Formula & Symmetry & Case & Theory & Calculated band gap indirectness with SOC (E$_{dir}$ − E$_g$) [eV] \\
\hline
KGeBr3 & P213 & gap: HSE06, wavelength: 589, thickness: 500 & HSE06 (with PBE's spin-orbit coupling added) & 0.00 \\
lithium strontium tin sulfide (Li$_2$SrSnS$_4$) & I-42m & gap: HSE06, wavelength: 589, thickness: 500 & HSE06 (with PBE's spin-orbit coupling added) & 0.00 \\
IrTe$_6$Cl$_3$ & R-3c & gap: HSE06, wavelength: 589, thickness: 500 & HSE06 (with PBE's spin-orbit coupling added) & 0.22 \\
KY2CuS4 & Cmcm & gap: HSE06, wavelength: 589, thickness: 500 & HSE06 (with PBE's spin-orbit coupling added) & 0.14 \\